Simulation summary

a free-standing Hf₀.₅Zr₀.₅O₂ slab (parent phase: monoclinic P21/c, orientation: (111), cation layers: 5) (ordering: alternating Hf/Zr planes, surface substitution: O → NH, 4 per face per cell, cell area: 49 Å²) was studied in PBEsol on r²SCAN+rVV10 geometries (remark: not checked against measurements; sensitive to the arrangement of H), where its absolute difference in E_vac between the top and bottom surfaces equals 0.02 eV.

Within r²SCAN on r²SCAN+rVV10 geometries, intact adsorbed NMe3 on clean Mo(110) surface (coverage = 0.89/nm2) is found to have a surface work function in the presence of the adsorbate of 3.62 eV.

Within r²SCAN+rVV10, h-BN-like Al₀.₇₅Sc₀.₂₅N with 16.7% Y substitution on the cation sublattice, layers constrained to be planar (film constrained in plane to the (0001) net of the wurtzite phase, equibiaxial strain -3%, alloy modeled by one Al₂₈Sc₁₂Y₈N₄₈ SQS) is found to have a V per cation of 21.76 Å³, an axial ratio c/a of 1.463 and an in-plane film stress, averaged over the two in-plane directions (tensile > 0) of -32.9 GPa.

Within HSE, interstitial H next to interstitial O in beta-Si3N4 [P63/m] (charge 0, spin 1/2, about C1 symmetry, nucleus: H with 1 O at 0.97 Å, part of the defect, 0.97 Å from the atom with the most spin) (remark: this charge is never the stable one) is found to have a ¹H Fermi contact coupling of -45.1 MHz, a ¹H anisotropic hyperfine constant b (A∥ = a + 2b) of 32.0 MHz, a net spin within the atom's Voronoi cell of 0.020 electrons, a PAW-sphere s spin population of the atom of -0.011 electrons and a local p-channel spin population (PAW-sphere projection) of 0.006 electrons.

Within RPBE//r²SCAN+rVV10, the reaction Ru(dmpd)2 → C14H21Ru* + H* (by C-H scission, on the surface's metal atoms; Ru(dmpd)2 = bis(2,4-dimethylpentadienyl)ruthenium) on bare cubic TaN(100), distorted (1.54 nm² supercell) (remark: not checked against measurements; its electronic state is in doubt; other bonds change too; the ideal slab's distortion is peculiar to this cell) is found to have an energy change of reaction from isolated reactants to adsorbed products of -1.89 eV.

the gas-phase electron-impact dissociative ionization PbS + e⁻ → S⁺ + Pb + 2e⁻ was studied in CCSD(T)//ωB97X-D3(BJ) (remark: not checked against measurements; an atom's spin-orbit lowering may be too small), where its 0 K thermochemical limit for the reaction equals 14.06 eV.

Within r²SCAN-D4//ωB97X-D3(BJ), the gas-phase dissociative ionization e⁻ + InMe2(iBu) → InMe2 + iBu⁺ (rearranged) + 2 e⁻ (remark: not checked against measurements) is found to have a 0 K thermochemical limit for the reaction of 8.75 eV.

Within r²SCAN, oxygen vacancy with incorporated hydrogen near the interface of amorphous SiO₂ on amorphous InGaZnO₄, model 2 (3.4 Å into the a-InGaZnO₄ from interface 2) (remark: one site in one model; includes a wider rearrangement of the stack; a lower structure may be missing; the passivant doesn't stay bonded at the defect; its depth differs with its charge; not checked against measurements) is found to have an energy released on binding a free H atom, with the Fermi level at the valence-band maximum of amorphous InGaZnO₄ of 4.68 eV and a binding energy of H relative to a free H atom (positive if bound), Fermi level at midgap of amorphous InGaZnO₄ of 3.93 eV.

An O atom (of a hydroxyl; neighbours Zn at 2.04 Å (which has 5 O), Ga at 2.06 Å (5 O), Zn at 2.15 Å (6 O); H at 0.972 Å; 0.97 Å from the defect) at interstitial H (charge -1; as a hydroxyl; nearest metals Zn at 2.5 Å, Zn at 2.6 Å, Ga at 2.7 Å, Zn at 2.8 Å and Ga at 3.2 Å) in a-InGaZnO₄ (cooling rate 3 K/ps) was studied in LAK on r²SCAN geometries (remark: such values missed their lab check; a learned potential made the glass; metals trap two of the electrons, and in HSE06 such forms are almost never as stable as charge +1; includes a lasting rearrangement of the glass), where its ¹⁷O quadrupolar coupling constant C_Q equals -6.80 MHz and its η (EFG) equals 0.56.

The reaction SiH2Cl2(g) → SiHCl2* + H* (dissociative adsorption) at the two atoms of one dimer (bare Ge and bare Ge) on clean Ge(001)-2×1 with −1.5% in-plane biaxial strain (2.48 nm² surface cell) was studied in rev-vdW-DF2//r²SCAN+rVV10 (remark: not checked against measurements), where its E_ads of the unreacted molecule (negative = bound) equals -0.38 eV and its reaction energy from separated reactants to product equals -1.31 eV.

SiOCH/Ir(111) interface with fcc Ir and a thin melt-quenched SiOCH layer (layer atom density 55 per nm², sample mean (N = 2), simulation cell area 102 Å²) was studied in PBEsol + Boltzmann transport (remark: the same calculation in r2SCAN missed its lab check; a learned potential made the layer), where its diffuse scattering fraction 1 - p (0 for specular scattering) equals 0.802 and its one surface's contribution to (ρ − ρ_0)d in a thick film equals 4.71 μΩ cm nm.

an isolated pair of neutral O and In atoms (lowest electronic state found, spin-unrestricted) was studied in scalar-relativistic Hartree-Fock (remark: unlike r2SCAN's), where its net number of unpaired electrons at 0.25 Å equals 3 and its net number of unpaired electrons at 0.3 Å equals 3.